Ge3Se4 in C2/m, #12 | r2SCAN | Ge 4s PDOS per atom integrated over occupied states 1.7 | centre of gravity of the occupied Ge 4s states with respect to the Fermi energy -7.57 eV | Ge 4p PDOS per atom integrated over occupied states 2.1 | Se 4p PDOS per atom integrated over occupied states 4.3 | centre of gravity of the occupied Se 4p states with respect to the Fermi energy -3.14 eV
KNaPdH4 in I-4m2, #119 | r2SCAN | K 3p PDOS per atom integrated over occupied states 6.0 | centre of gravity of the occupied K 3p states with respect to the top of the valence band -12.16 eV | Pd 4d PDOS per atom integrated over occupied states 9.3 | centre of gravity of the occupied Pd 4d states with respect to the top of the valence band -1.28 eV | H 1s PDOS per atom integrated over occupied states 1.3 | centre of gravity of the occupied H 1s states with respect to the top of the valence band -1.86 eV
Y8CP3S3 in R-3m, #166 | r2SCAN | Y 4d PDOS per atom integrated over occupied states 2.0 | C 2p PDOS per atom integrated over occupied states 3.4 | centre of gravity of the occupied C 2p states with respect to the Fermi energy -2.19 eV | P 3p PDOS per atom integrated over occupied states 3.9 | centre of gravity of the occupied P 3p states with respect to the Fermi energy -3.18 eV | S 3p PDOS per atom integrated over occupied states 4.7
Sr2Co2Ge2N in C2/m | r2SCAN | N 2p PDOS per atom integrated over occupied states 4.4 | centre of gravity of the occupied N 2p states with respect to the Fermi energy -4.57 eV
LiYb2InGe2 in Pnma, #62 | r2SCAN | In 5p PDOS per atom integrated over occupied states 1.9 | centre of gravity of the occupied In 5p states with respect to the Fermi energy -4.02 eV | Ge 4s PDOS per atom integrated over occupied states 1.3 | centre of gravity of the occupied Ge 4s states with respect to the Fermi energy -8.80 eV | Ge 4p PDOS per atom integrated over occupied states 3.1 | centre of gravity of the occupied Ge 4p states with respect to the Fermi energy -2.65 eV
BaSbO2F in Cmcm, #63 | r2SCAN | O 2p PDOS per atom integrated over occupied states 5.1 | centre of gravity of the occupied O 2p states with respect to the top of the valence band -2.92 eV | F 2p PDOS per atom integrated over occupied states 5.8 | centre of gravity of the occupied F 2p states with respect to the top of the valence band -2.76 eV
Hf2TiP2 in P4/mbm, #127 | r2SCAN | Hf 5d PDOS per atom integrated over occupied states 3.3 | centre of gravity of the occupied Hf 5d states with respect to the Fermi energy -3.23 eV | Ti 3d PDOS per atom integrated over occupied states 3.0 | centre of gravity of the occupied Ti 3d states with respect to the Fermi energy -1.84 eV | P 3p PDOS per atom integrated over occupied states 3.7 | centre of gravity of the occupied P 3p states with respect to the Fermi energy -4.90 eV
Er2Nb3Ge4 in Pnma, #62 | r2SCAN | Ge 4p PDOS per atom integrated over occupied states 2.9 | centre of gravity of the occupied Ge 4p states with respect to the Fermi energy -3.00 eV
langasite-type La3Ga5GeO14 | r2SCAN | Ga 4p PDOS per atom integrated over occupied states 0.8 | centre of gravity of the occupied Ga 4p states with respect to the top of the valence band -2.92 eV | Ge 4s PDOS per atom integrated over occupied states 0.6 | centre of gravity of the occupied Ge 4s states with respect to the top of the valence band -6.89 eV | Ge 4p PDOS per atom integrated over occupied states 0.9 | centre of gravity of the occupied Ge 4p states with respect to the top of the valence band -3.78 eV
YCuIn4 in Cmcm, #63 | r2SCAN | In 5p PDOS per atom integrated over occupied states 2.1 | centre of gravity of the occupied In 5p states with respect to the Fermi energy -3.61 eV
ScNiAl4 in Pmma, #51 | r2SCAN | Sc 3d PDOS per atom integrated over occupied states 2.0 | centre of gravity of the occupied Sc 3d states with respect to the Fermi energy -2.05 eV | Ni 3d PDOS per atom integrated over occupied states 8.9 | centre of gravity of the occupied Ni 3d states with respect to the Fermi energy -3.05 eV | Al 3p PDOS per atom integrated over occupied states 2.3 | centre of gravity of the occupied Al 3p states with respect to the Fermi energy -4.11 eV
Sr2Au3ZnGe4 in P-4m2, #115 | r2SCAN | Au 5d PDOS per atom integrated over occupied states 9.6 | centre of gravity of the occupied Au 5d states with respect to the Fermi energy -5.22 eV | Zn 3d PDOS per atom integrated over occupied states 10 | centre of gravity of the occupied Zn 3d states with respect to the Fermi energy -7.52 eV | Ge 4s PDOS per atom integrated over occupied states 1.7 | centre of gravity of the occupied Ge 4s states with respect to the Fermi energy -8.47 eV
ZrTi2NiPd3As4 in Pm, #6 | r2SCAN | Pd 4d PDOS per atom integrated over occupied states 9.2 | centre of gravity of the occupied Pd 4d states with respect to the Fermi energy -3.72 eV | As 4s PDOS per atom integrated over occupied states 1.6 | centre of gravity of the occupied As 4s states with respect to the Fermi energy -12.06 eV | As 4p PDOS per atom integrated over occupied states 3.8 | centre of gravity of the occupied As 4p states with respect to the Fermi energy -4.17 eV
C15H10ClNOS2 in P-1, #2 | r²SCAN+rVV10 | C 2p PDOS per atom integrated over occupied states 2.7 | centre of gravity of the occupied C 2p states with respect to the top of the valence band -4.60 eV | H 1s PDOS per atom integrated over occupied states 0.7 | centre of gravity of the occupied H 1s states with respect to the top of the valence band -5.42 eV | O 2p PDOS per atom integrated over occupied states 4.5 | centre of gravity of the occupied O 2p states with respect to the top of the valence band -3.41 eV
C14H15NO6 in P-1, #2 | r²SCAN+rVV10 | C 2p PDOS per atom integrated over occupied states 2.7 | centre of gravity of the occupied C 2p states with respect to the top of the valence band -4.46 eV | H 1s PDOS per atom integrated over occupied states 0.7 | centre of gravity of the occupied H 1s states with respect to the top of the valence band -4.71 eV | O 2p PDOS per atom integrated over occupied states 4.4 | centre of gravity of the occupied O 2p states with respect to the top of the valence band -3.38 eV
Zn2Ga5Al5 in C2/m | r2SCAN | Al 3p PDOS per atom integrated over occupied states 2.2 | centre of gravity of the occupied Al 3p states with respect to the Fermi energy -4.29 eV
MoCrFe in R-3m, #166 | r2SCAN | Mo 4d PDOS per atom integrated over occupied states 5.3 | centre of gravity of the occupied Mo 4d states with respect to the Fermi energy -2.49 eV | Cr 3d PDOS per atom integrated over occupied states 5.1 | centre of gravity of the occupied Cr 3d states with respect to the Fermi energy -2.37 eV | Fe 3d PDOS per atom integrated over occupied states 6.7 | centre of gravity of the occupied Fe 3d states with respect to the Fermi energy -2.83 eV
ScSnF7 in P2_1/c, #14 | r2SCAN | Sc 3d PDOS per atom integrated over occupied states 0.9 | centre of gravity of the occupied Sc 3d states with respect to the top of the valence band -2.46 eV | Sn 5s PDOS per atom integrated over occupied states 0.5 | centre of gravity of the occupied Sn 5s states with respect to the top of the valence band -5.72 eV | Sn 5p PDOS per atom integrated over occupied states 0.6 | centre of gravity of the occupied Sn 5p states with respect to the top of the valence band -3.26 eV
HfAuIn2 in P4/mmm, #123 | r2SCAN | Hf 5d PDOS per atom integrated over occupied states 3.3 | centre of gravity of the occupied Hf 5d states with respect to the Fermi energy -2.23 eV | Au 5d PDOS per atom integrated over occupied states 9.6 | centre of gravity of the occupied Au 5d states with respect to the Fermi energy -4.96 eV | In 5s PDOS per atom integrated over occupied states 1.1 | centre of gravity of the occupied In 5s states with respect to the Fermi energy -6.19 eV
C8H11ClN4S in P-1, #2 | r²SCAN+rVV10 | C 2p PDOS per atom integrated over occupied states 2.6 | centre of gravity of the occupied C 2p states with respect to the top of the valence band -5.74 eV | H 1s PDOS per atom integrated over occupied states 0.7 | centre of gravity of the occupied H 1s states with respect to the top of the valence band -5.75 eV | N 2p PDOS per atom integrated over occupied states 3.4 | centre of gravity of the occupied N 2p states with respect to the top of the valence band -4.08 eV
RaCaAs2 in P-6m2, #187 | r²SCAN+rVV10 | As 4s PDOS per atom integrated over occupied states 1.8 | centre of gravity of the occupied As 4s states with respect to the Fermi energy -9.98 eV | As 4p PDOS per atom integrated over occupied states 4.5 | centre of gravity of the occupied As 4p states with respect to the Fermi energy -1.91 eV
ScNi6Sn6 in P6/mmm, #191 | r2SCAN | Sn 5p PDOS per atom integrated over occupied states 2.9 | centre of gravity of the occupied Sn 5p states with respect to the Fermi energy -3.96 eV
In2S3 in Fddd | r2SCAN | In 5s PDOS per atom integrated over occupied states 0.9 | centre of gravity of the occupied In 5s states with respect to the top of the valence band -5.56 eV | In 5p PDOS per atom integrated over occupied states 1.5 | S 3p PDOS per atom integrated over occupied states 4.6 | centre of gravity of the occupied S 3p states with respect to the top of the valence band -1.93 eV
RbLi3Se2 in C2/m, #12 | r2SCAN | Rb 4p PDOS per atom integrated over occupied states 6.0 | centre of gravity of the occupied Rb 4p states with respect to the top of the valence band -10.56 eV | Se 4p PDOS per atom integrated over occupied states 5.4 | centre of gravity of the occupied Se 4p states with respect to the top of the valence band -1.17 eV
FeAuAl2 in P4/mmm, #123 | r2SCAN | Fe 3d PDOS per atom integrated over occupied states 7.1 | centre of gravity of the occupied Fe 3d states with respect to the Fermi energy -2.00 eV | Au 5d PDOS per atom integrated over occupied states 9.6 | centre of gravity of the occupied Au 5d states with respect to the Fermi energy -6.13 eV | Al 3p PDOS per atom integrated over occupied states 2.4 | centre of gravity of the occupied Al 3p states with respect to the Fermi energy -4.70 eV
Ba6Sc2W3O18 in R-3m | r2SCAN | O 2p PDOS per atom integrated over occupied states 5.1 | centre of gravity of the occupied O 2p states with respect to the top of the valence band -2.00 eV
SrGaIrO5 in C2/c, #15 | r2SCAN | Ga 4s PDOS per atom integrated over occupied states 0.5 | centre of gravity of the occupied Ga 4s states with respect to the top of the valence band -6.94 eV | Ga 4p PDOS per atom integrated over occupied states 0.8 | centre of gravity of the occupied Ga 4p states with respect to the top of the valence band -4.72 eV | Ir 5d PDOS per atom integrated over occupied states 6.3 | centre of gravity of the occupied Ir 5d states with respect to the top of the valence band -4.30 eV
Nb3Ir2Pt in P4/mmm | r2SCAN | Nb 4d PDOS per atom integrated over occupied states 4.2 | centre of gravity of the occupied Nb 4d states with respect to the Fermi energy -2.64 eV | Ir 5d PDOS per atom integrated over occupied states 7.8 | centre of gravity of the occupied Ir 5d states with respect to the Fermi energy -3.24 eV | Pt 5d PDOS per atom integrated over occupied states 8.8 | centre of gravity of the occupied Pt 5d states with respect to the Fermi energy -4.05 eV
orthorhombic CuGeO3 | r²SCAN+rVV10 | Cu 3d PDOS per atom integrated over occupied states 9.2 | centre of gravity of the occupied Cu 3d states with respect to the top of the valence band -1.89 eV | Ge 4s PDOS per atom integrated over occupied states 0.5 | centre of gravity of the occupied Ge 4s states with respect to the top of the valence band -8.53 eV | Ge 4p PDOS per atom integrated over occupied states 1.0 | centre of gravity of the occupied Ge 4p states with respect to the top of the valence band -5.49 eV
La3AgN in Cmcm, #63 | r²SCAN+rVV10 | La 5d PDOS per atom integrated over occupied states 2.0 | centre of gravity of the occupied La 5d states with respect to the Fermi energy -1.61 eV | La 4f PDOS per atom integrated over occupied states 0.1 | centre of gravity of the occupied La 4f states with respect to the Fermi energy -1.84 eV | Ag 4d PDOS per atom integrated over occupied states 9.7 | centre of gravity of the occupied Ag 4d states with respect to the Fermi energy -5.05 eV
PuZrF7 in P2_1, #4 | r²SCAN+U | Pu 6d PDOS per atom integrated over occupied states 0.9 | centre of gravity of the occupied Pu 6d states with respect to the top of the valence band -6.15 eV | Pu 5f PDOS per atom integrated over occupied states 5.1 | centre of gravity of the occupied Pu 5f states with respect to the top of the valence band -0.51 eV | Zr 4d PDOS per atom integrated over occupied states 1.5 | centre of gravity of the occupied Zr 4d states with respect to the top of the valence band -6.68 eV
Hf6CoAs2 in P-62m, #189 | r2SCAN | Hf 5d PDOS per atom integrated over occupied states 3.1 | centre of gravity of the occupied Hf 5d states with respect to the Fermi energy -2.07 eV | Co 3d PDOS per atom integrated over occupied states 7.8 | centre of gravity of the occupied Co 3d states with respect to the Fermi energy -2.12 eV | As 4s PDOS per atom integrated over occupied states 1.5 | centre of gravity of the occupied As 4s states with respect to the Fermi energy -12.02 eV